formula	space group	case	theory	remark	result
Ti6CO2	Pnnm, orthorhombic	(001) slab, 13.3 Å thick layer	PBEsol	-	calculated bandgap energy 0.00 eV
IrRb4O4	C2/m, monoclinic	(010) slab, 6.5 Å thick layer	r2SCAN	doubtful: two programs disagree under PBEsol	EA 0.52 eV
Sr6ZnIn	C2/m	-	r2SCAN	-	cell length a 8.182 angstrom; b lattice parameter 8.182 angstrom; cell length c 11.20 angstrom
Co3Ir3MoW	P-6m2, hexagonal	neutral V(Co) center, supercell of 24 atoms	HISS	-	near-Fermi-level density of states (DOS, window half-width ≈ 0.4 eV) 0.286 states/eV per atom; electron spin polarization in an energy window around EF -8.06 %; largest atomic spin magnetic moment 1.945 Bohr magnetons